DFT results

Q: What does GGA-PBEsol give for B incorporated on the P sublattice in SrPdP (I41md, #109) (site fraction 1/10)?
A: The substitution energy E_sub is 2.67 eV.

Task: estimate the HSE result for Sr incorporated on the Y sublattice in YScIn2N4 (P21/m, #11) (site fraction 1/4).
Answer: substitution energy E_sub 4.43 eV

Q: What does GGA-PBEsol give for Ge incorporated on the Al sublattice in Sc6Al2CN (I4/mmm, #139) (site fraction 1/6)?
A: The substitution energy E_sub is -0.87 eV.

Task: estimate the PET-OMAD-S (machine-learned potential) result for Au substituting for Ag in AgCu7 (Fmmm) (1 in 4).
Answer: substitution energy E_sub -0.48 eV

Task: estimate the PET-MAD-S 1.6 (machine-learned potential) result for W incorporated on the Nb sublattice in TaNbCN (R-3m, #166) (site fraction 1/8).
Answer: substitution energy E_sub 2.08 eV

Task: estimate the r²SCAN+rVV10 result for Te incorporated on the Ge sublattice in ilmenite-type ZnGeO3 (R-3, #148) (site fraction 1/8).
Answer: substitution energy E_sub 4.37 eV

Q: What does PET-OMAD-S (machine-learned potential) give for Si incorporated on the As sublattice in AlB3P3As (Pm, #6) (site fraction 1/8)?
A: The substitution energy E_sub is 0.64 eV.

Q: What does HSE give for Ag incorporated on the Na sublattice (6-fold site) in Fr2Na3I5 (C2/m, #12) (site fraction 1/9) (remark: doubtful: it includes the strain energy of another functional's geometry)?
A: The substitution energy E_sub is 2.32 eV.

Q: What does LDA give for Mo incorporated on the Ti sublattice (site 2 of 2) in Zr4Ti3N7 (P-1, #2) (site fraction 1/6) (remark: doubtful: it includes the strain energy of another functional's geometry)?
A: The substitution energy E_sub is 2.97 eV.

Q: What does HSE give for Au substituting for Al (site 2 of 2) in D022 VAl3 (I4/mmm) (1 in 27)?
A: The substitution energy E_sub is 0.50 eV.

Task: estimate the PET-OMat-S+D3(BJ) (machine-learned potential) result for Pb incorporated on the Al sublattice in ordered Ga0.8Al0.2As (I-4, #82) (site fraction 1/4).
Answer: substitution energy E_sub 1.73 eV

Task: estimate the HSE result for Zn incorporated on the Fe sublattice in FeIr4 (C2/m, #12) (site fraction 1/6) (remark: doubtful: it includes the strain energy of another functional's geometry).
Answer: substitution energy E_sub 0.27 eV

Q: What does GGA-PBEsol give for Hf incorporated on the Zr sublattice in ZrRuNiIn (F-43m, #216) (site fraction 1/8)?
A: The substitution energy E_sub is -0.06 eV.

Q: What does r²SCAN give for In substituting for Ge (site 1 of 3) in Ca2Pt3AuGe4 (C222) (1 in 12)?
A: The substitution energy E_sub is 0.04 eV.

Task: estimate the PET-OMat-S (machine-learned potential) result for Cu incorporated on the Fe sublattice in V2MoFe (P4/mmm, #123) (site fraction 1/8).
Answer: substitution energy E_sub 0.76 eV

Q: What does GGA-PBEsol give for Se incorporated on the Al sublattice in Rh2O3(II)-type Al2O3 (site fraction 1/16)?
A: The substitution energy E_sub is 9.16 eV.

Q: What does HSE give for F substituting for O (1-fold site) in RbInMo2O8 (P-3m1) (1 in 24) (remark: doubtful: it includes the strain energy of another functional's geometry)?
A: The substitution energy E_sub is 0.11 eV.

Task: estimate the r²SCAN result for Bi substituting for Y in AlB2-type YB2 (P6/mmm) (1 in 8).
Answer: substitution energy E_sub 4.19 eV

Task: estimate the r²SCAN result for Co incorporated on the Ge sublattice in Fe13Ge3 (Pm-3m, #221) (site fraction 1/6).
Answer: substitution energy E_sub -0.51 eV

Q: What does r²SCAN give for As incorporated on the Au sublattice in A15 V3Au (Pm-3n, #223) (site fraction 1/8)?
A: The substitution energy E_sub is -1.98 eV.

Task: estimate the MACE-MPA-0 (machine-learned potential) result for Y incorporated on the La sublattice in La2Cu2O5 (Pbam, #55) (site fraction 1/8).
Answer: substitution energy E_sub 0.11 eV

Task: estimate the HSE result for P incorporated on the S sublattice in K2MoO3S (P-1, #2) (site fraction 1/4).
Answer: substitution energy E_sub 2.90 eV

Q: What does PET-MAD-S 1.6 (machine-learned potential) give for Na substituting for Nb (site 1 of 3) in 4H-NbSe2 (P-6m2) (1 in 16) (remark: doubtful: it includes the strain energy of another functional's geometry)?
A: The substitution energy E_sub is 3.10 eV.

Task: estimate the r²SCAN result for Y substituting for La in LaRu2AlO6 (Pmn21) (1 in 4).
Answer: substitution energy E_sub -0.41 eV

Task: estimate the HSE result for Zn incorporated on the Al sublattice in Ca2LaAlN (P2/m, #10) (site fraction 1/6).
Answer: substitution energy E_sub 0.31 eV

Q: What does r²SCAN give for Ca substituting for Ba in BaAg2Sb2 (Cmme) (1 in 6)?
A: The substitution energy E_sub is 1.04 eV.

Task: estimate the r²SCAN result for N incorporated on the C sublattice (site 2 of 4) in SnSi5C6 (R3, #146) (site fraction 1/24).
Answer: substitution energy E_sub 0.89 eV

Q: What does SevenNet-0 (machine-learned potential) give for P substituting for S in Cd3STe2 (Imm2) (1 in 5)?
A: The substitution energy E_sub is 1.27 eV.

Task: estimate the r²SCAN+rVV10 result for Pd incorporated on the Au sublattice (site 2 of 3) in Y2Au4ZnGa3 (C222, #21) (site fraction 1/12).
Answer: substitution energy E_sub -0.53 eV

Task: estimate the N12 result for Ti incorporated on the Nb sublattice (site 3 of 4) in ordered Ta0.375Nb0.625P (Amm2, #38) (site fraction 1/10).
Answer: substitution energy E_sub 0.04 eV

Q: What does r²SCAN give for As incorporated on the S sublattice (next to 2 Al) in AcAlS3 (C2/m, #12) (site fraction 1/18)?
A: The substitution energy E_sub is 2.95 eV.

Q: What does PET-OMat-S (machine-learned potential) give for Au incorporated on the Pd sublattice (next to 3 Ga, 4 Pd, 3 Sc and 1 Zr) in ScZrPd4Ga2 (P-6m2, #187) (site fraction 1/16)?
A: The substitution energy E_sub is 0.37 eV.